Calculated properties

Cd2ZnSeS2 (Cmc21) by HSE -> heat of formation -0.8 eV per atom
Ca4GeS5 (I4) by GGA-PBEsol -> softest optical mode frequency at q = 0 (negative if unstable) 80.33 cm-1, average high-frequency dielectric constant 6.581, mean long-wavelength refractive index 2.565, Δn (n_e − n_o) 0.095
In3Ga2As4Sb (R3m), +1% biaxial strain in the (0001) plane by r²SCAN (remark: without LO-TO splitting) -> highest Γ-point phonon frequency 248 cm-1
Sr5Se4Te (Immm), +3.6% uniaxial strain along [001] by HSE -> theoretical lowest direct bandgap 2.810 eV
Cd3Hg3S4Se2 (P3m1) by HSE -> theoretical lowest direct bandgap 0.583 eV, directionally averaged hole effective mass (harmonic mean) 0.231 m₀
HgAl2Te4 (I-4) by GGA-PBEsol -> Θ_D (elastic) 182.2 K
anti-ReO3 Cu3N, +1.6% biaxial strain in the (110) plane by GGA-PBEsol -> strain energy E_s 3.509 meV atom⁻¹, mean in-plane stress σ_∥ (positive = tensile) 2.679 GPa
ScZrSnN (P63mc) by r²SCAN -> DOS within ~0.2 eV of E_F 0.377 states/eV per atom
In4Se3S (R3m), +2% biaxial strain in the (0001) plane by LDA -> strain energy E_s 5.545 meV atom⁻¹, mean in-plane stress σ_∥ (positive = tensile) 1.572 GPa
ScGa2AlN4 (P-42m), -2.4% biaxial strain in the (100) plane, other dimensions held by PET-OMat-S (machine-learned potential) -> strain energy E_s 16.10 meV atom⁻¹, mean in-plane stress σ_∥ (positive = tensile) -9.276 GPa
In3Al2As3Sb2 (R3m), -1.5% biaxial strain in the (10-10) plane by r²SCAN -> strain energy E_s 4.480 meV atom⁻¹, mean in-plane stress σ_∥ (positive = tensile) -1.696 GPa
CsZnInCl6 (P312) by LDA -> theoretical electronic band gap 3.5 eV
tetragonal PbTiO3 (P4mm), +1.5% uniaxial strain along [110] by HLE16 -> theoretical electronic band gap 1.8 eV
Ba3SSe2 (Immm) by PBEsol+D3(BJ) -> incompressibility 47 GPa
Y2C (P63/mmc) by HSE (remark: doubtful: it includes the strain energy of another functional's geometry) -> total-energy difference E − E_R-3m 37.19 meV atom⁻¹
Hf2Ti3ZrN6 (P-3m1) by GGA-PBEsol -> softest optical mode frequency at q = 0 (negative if unstable) 83.43 cm-1, e-ph resistivity at room temperature (I ∥ ab) 17.44 μΩ-cm, c-axis ρ_e-ph at room temperature 19.28 μΩ-cm, EPC constant λ 0.692, electronic MFP λ_e (T = 300 K) 4.300 nm